Task: estimate the optB86b-vdW result for BaAg2Si2 (#139).
Answer: cell volume per atom 21.4 Å^3/atom

Task: estimate the r²SCAN+rVV10 result for ZrFe4Au (#216).
Answer: calculated energy band gap 0.00 eV